DFT results

Crystal  Case  Method  Remark  Specific resistance added to the clean boundary's [fΩ m²]  Specific resistance [fΩ m²]  Mean electron reflection probability [%]  Landauer conductance per area [×10¹⁵ S/m²]
S at the Σ9 (221)[1-10] symmetric tilt grain boundary in bcc Mo  substituting for Mo, 1.12 solute atoms per nm²  LAK + Landauer transport  the same calculation in r2SCAN missed its lab check on pure metals' clean boundaries; may not be converged  0.010  0.954  52.3  0.5487